{"formula": "YSc3Al4", "sg": "Pmma", "xc": "DFT-r2SCAN", "Bader partial charge averaged over Y sites [e]": 1.26, "Bader partial charge averaged over Sc sites [e]": 1.28, "Bader partial charge averaged over Al sites [e]": -1.27}
{"formula": "AgGaP₂S₆", "sg": "C2, no. 5", "xc": "r2SCAN+rVV10 shifted to the HSE06 gap", "refractive index along c* at a wavelength of 589 nm": 2.45, "b-axis refractive index at 589 nm": 2.93, "refractive index n_a at 589 nm": 2.93}